First-principles data

When the reaction [C4H7O2]* + Hf(NMe2)4 → NMe2* + [C4H7O2]Hf(NMe2)3 (Hf(NMe2)4 = tetrakis(dimethylamido)hafnium) at a full inhibitor layer of butanoic acid (bound by nPrCOOH + OH* → C4H7O2* + H2O; 3.4 per nm²), less one molecule per cell, on a-SiO2 (4.1 OH/nm²) (1.45 nm² cell) is calculated with rev-vdW-DF2//r2SCAN+rVV10 (remark: not checked against measurements; a higher saddle may lie on the way; an unconfirmed saddle; one patch of a glass that a learned potential made; the slab has a lower form), the apparent activation energy relative to the separated reactants is 0.39 eV and the reaction barrier from the adsorbed state is 1.21 eV.

When the reaction O-H* + MoCl5 → O-MoCl4* + HCl at a full inhibitor layer of (dimethylamino)trimethylsilane (bound by SiMe3(NMe2) + H* → SiC3H9* + C2H7N; 2.5 per nm²), less one molecule per cell, on amorphous Si2N2O with 1.7 NH2, 3.4 OH and 3.4 NH per nm² (1.18 nm² cell) is calculated with optB88-vdW//r2SCAN+rVV10 (remark: not checked against measurements; an unconfirmed saddle; its edge-sharing tetrahedra may be unusually reactive; one patch of a glass that a learned potential made; the slab has a lower form), the apparent activation energy relative to the separated reactants is -0.31 eV, the reaction barrier from the adsorbed state is 0.59 eV and the transition-state destabilization by the inhibitor (positive if raised), inhibited minus uninhibited surface at their respective best sites is 0.64 eV.

When the reaction aniline → NHPh* + H* (by N-H scission, with further changes of bonds) on bare C54 TiSi2(001) surface (1.57 nm² cell) is calculated with optB88-vdW//r2SCAN+rVV10 (remark: r2SCAN+rVV10 missed its lab check on barriers; other bonds change too; the slab has a lower form), the apparent activation energy relative to the separated reactants is -0.70 eV.

When the reaction C6H11O* + H2O → C6H12O + OH* at a full inhibitor layer of 3-hexyne (bound by hexyne + H* → C6H11*; 2.8 per nm²) on Cu2O(100) with 5.6×10¹⁴ cm⁻² bridging OH (copper native oxide model) (1.43 nm² cell) is calculated with r2SCAN+rVV10 (remark: this method missed its lab check on layers' densities and losses; the reference surface relaxed to a lower form), the apparent activation energy relative to the separated reactants is 0.27 eV, the ΔEr for forming the adsorbed products from the non-interacting reactants is 0.11 eV, the reaction energy between isolated reactants and isolated products is 0.49 eV and the product desorption energy is 0.37 eV.

We ran r2SCAN+rVV10 on the reaction HfCp(NMe2)3 → C11H22HfN3* + H* (by C-H scission; HfCp(NMe2)3 = (cyclopentadienyl)tris(dimethylamido)hafnium) at a full inhibitor layer of acetylacetone (enol) (bound by Hacac → C5H7O2* + ½ H2; 2.5 per nm²) on Ru(0001) (clean surface) (1.57 nm² cell) (remark: not checked against measurements; the inhibitors move aside, over an unknown barrier) and found that its apparent activation energy relative to the separated reactants is 0.56 eV, its reaction barrier from the adsorbed state is 1.59 eV, its transition-state destabilization by the inhibitor (positive if raised), inhibited minus uninhibited surface at their respective best sites is 3.62 eV and its ΔEr for forming the adsorbed products from the non-interacting reactants is 0.25 eV.

We ran rev-vdW-DF2//r2SCAN+rVV10 on the reaction MoCl5 → MoCl4* + Cl* at a full inhibitor layer of methanesulfonic acid (bound by MeSO3H → CH3SO3* + ½ H2; 5.9 per nm²) on bare Mo(110) (1.54 nm² cell) (remark: not checked against measurements; the inhibitors move aside, over an unknown barrier) and found that its apparent activation energy relative to the separated reactants is 1.78 eV and its ΔEr for forming the adsorbed products from the non-interacting reactants is 0.63 eV.

We ran HSE06-D3(BJ)//r2SCAN+rVV10 on the reaction N-H* + Ru(EtCp)2 → N-Ru(EtCp)* + EtCpH (Ru(EtCp)2 = bis(ethylcyclopentadienyl)ruthenium) on a-Si3N4 surface bearing 4.3 NH2 groups and 4.3 NH groups per nm² (1.16 nm² cell) (remark: r2SCAN+rVV10 missed its lab check on barriers; a higher saddle may lie on the way; a lower path may exist; its edge-sharing tetrahedra may be unusually reactive; one patch of a glass that a learned potential made; the slab has a lower form) and found that its apparent activation energy relative to the separated reactants is 1.68 eV.

We ran rev-vdW-DF2//r2SCAN+rVV10 on the reaction Mo(NtBu)2(NMe2)2 → Mo(NtBu)2(NMe2)* + NMe2* (Mo(NtBu)2(NMe2)2 = bis(tert-butylimido)bis(dimethylamido)molybdenum) at a full inhibitor layer of bis(dimethylamino)dimethylsilane (bound by SiMe2(NMe2)2 → SiC4H12N* + C2H6N*; 1.1 per nm²), less one molecule per cell, on pristine TiN(100) (1.78 nm² cell) (remark: not checked against measurements; an unconfirmed saddle) and found that its apparent activation energy relative to the separated reactants is -1.25 eV, its reaction barrier from the adsorbed state is 1.65 eV and its transition-state destabilization by the inhibitor (positive if raised), inhibited minus uninhibited surface at their respective best sites is 0.93 eV.

We ran rev-vdW-DF2//r2SCAN+rVV10 on the reaction O-H* + HfCp2Me2 → O-Hf(C5H5)2Me* + CH4 (HfCp2Me2 = bis(cyclopentadienyl)dimethylhafnium) at a full inhibitor layer of aniline (bound by aniline + OH* → C6H6N* + H2O; 4.2 per nm²) on a-HfO2 (6.7 OH/nm²) (1.19 nm² cell) (remark: not checked against measurements; from a constrained structure, not a true saddle; one patch of a glass that a learned potential made) and found that its apparent activation energy relative to the separated reactants is 5.49 eV, its reaction barrier from the adsorbed state is 6.07 eV and its transition-state destabilization by the inhibitor (positive if raised), inhibited minus uninhibited surface at their respective best sites is 5.76 eV.

We ran r2SCAN+rVV10 on the reaction Si-H + HF → Si-F + H2 of one molecule with one Si-H bond in a-SiC:H (42 at.% H, Si40C44H60) (at one 1.49 Å bond picked for a low transition state, with the attacked Si bonded to H at 1.49, C at 1.86, C at 1.90 and C at 1.92 Å, and the leaving H to 1 Si) (remark: barely checked against measurements; the glass is a bond-switching model; probably about 0.2 eV too low, to judge by coupled cluster on molecules) and found that its barrier height ΔE‡ relative to the infinitely separated molecule and glass is 0.76 eV and its activation energy Ea from the lowest-energy pre-reaction state at the bond is 1.18 eV.

We ran ωB97M-V//r2SCAN+rVV10 on the reaction O-[C5H13O2Si]* + MoO2Cl2 → O-MoO2Cl* + [C5H13O2Si]Cl* at a full inhibitor layer of trimethoxy(propyl)silane (bound by Si(nPr)(OMe)3 + H* → SiC5H13O2* + CH4O; 2.3 per nm²), less one molecule per cell, on hydroxylated monoclinic ZrO2(-111), with 4.5 bridging OH per nm² (1.33 nm² cell) (remark: not checked against measurements) and found that its apparent activation energy relative to the separated reactants is -0.38 eV, its reaction barrier from the adsorbed state is 2.28 eV and its ΔEr for forming the adsorbed products from the non-interacting reactants is -1.55 eV.

We ran optB88-vdW//r2SCAN+rVV10 on the reaction [C2H3O2]* + HfCp(NMe2)3 → NMe2* + [C2H3O2]Hf(C5H5)(NMe2)2* (HfCp(NMe2)3 = (cyclopentadienyl)tris(dimethylamido)hafnium) at a full inhibitor layer of acetic acid (bound by AcOH → C2H3O2* + ½ H2; 6.7 per nm²), less one molecule per cell, on bare Cu(111) (1.48 nm² cell) (remark: not checked against measurements; an unconfirmed saddle) and found that its apparent activation energy relative to the separated reactants is 0.79 eV and its reaction barrier from the adsorbed state is 1.66 eV.

We ran optB88-vdW//r2SCAN+rVV10 on the reaction O-H* + Hf(NMe2)4 → O-Hf(NMe2)3* + HNMe2 (Hf(NMe2)4 = tetrakis(dimethylamido)hafnium) at a full inhibitor layer of acetylacetone (enol) (bound by Hacac + OH* → C5H7O2* + H2O; 2.0 per nm²) on a-TiO2 (4.1 OH/nm²) (1.46 nm² cell) (remark: not checked against measurements; one patch of a glass that a learned potential made) and found that its apparent activation energy relative to the separated reactants is -0.71 eV, its reaction barrier from the adsorbed state is 0.61 eV, its transition-state destabilization by the inhibitor (positive if raised), inhibited minus uninhibited surface at their respective best sites is 1.47 eV, its ΔEr for forming the adsorbed products from the non-interacting reactants is -2.16 eV and its reaction energy between isolated reactants and isolated products is -1.61 eV.

When the reaction Si-H* + MoO2Cl2 → Si-MoO2Cl* + HCl at a full inhibitor layer of butylphosphonic acid (bound by BuPO3H2 + H* → PC4H10O3* + H2; 5.1 per nm²) on H-terminated Si(100)-(2×1), one H per surface dimer atom (1.18 nm² cell) is calculated with rev-vdW-DF2//r2SCAN+rVV10 (remark: not checked against measurements; from a constrained structure, not a true saddle; other bonds change too), the apparent activation energy relative to the separated reactants is 4.37 eV, the reaction barrier from the adsorbed state is 4.65 eV and the transition-state destabilization by the inhibitor (positive if raised), inhibited minus uninhibited surface at their respective best sites is 3.66 eV.

When the reaction OH* + benzotriazole → C6H4N3* + H2O on a-Al2O3 (7.2 OH/nm²) (1.11 nm² cell) is calculated with ωB97M-V//r2SCAN+rVV10 (remark: r2SCAN+rVV10 missed its lab check on barriers; a higher saddle may lie on the way; one patch of a glass that a learned potential made; other bonds change too; the slab has a lower form), the apparent activation energy relative to the separated reactants is -0.95 eV.

We ran PBE0-D3(BJ) on r2SCAN+rVV10 geometries on the reaction Si-N + H2 → Si-H + H-N of one molecule with one Si-N bond in amorphous SiOCN with 11% H (modelled as Si40O40N18C10H14) (at one 1.75 Å bond picked for a low product, with the attacked Si bonded to 2 O and 2 N, and the leaving N to 3 Si at angles of 125° and 126° to the bond) (remark: barely checked against measurements; the glass is a bond-switching model; probably about 0.2 eV too low, to judge by coupled cluster on molecules) and found that its barrier height ΔE‡ relative to the infinitely separated molecule and glass is 2.19 eV and its activation energy Ea from the lowest-energy pre-reaction state at the bond is 2.36 eV.